Computed values

Compound & Symmetry & System & Theory & e²qQ/h for ⁶⁹Ga [MHz] & Local spin population from Voronoi analysis [electrons] \\
\hline
β-Ga2O3 & C2/m & Au on Ga's site, charge -1, spin 1/2, on the Ga site with 6 O at a mean 2.00 Å, about C1 symmetry, nucleus: Ga with 6 O at 1.94 to 2.10 Å, 3.16 Å from the atom with the most spin & PBEsol on HSE06 geometries & 13.4 & -0.001 \\
wurtzite GaN & P63mc & As on N's site next to Mn on Ga's site, charge +2, spin 1, about C3v symmetry, nucleus: Ga with 4 N at 1.94 to 1.98 Å, 4.75 Å from the atom with the most spin & DD-PBE0 on HSE06 geometries & 13.4 & 0.001 \\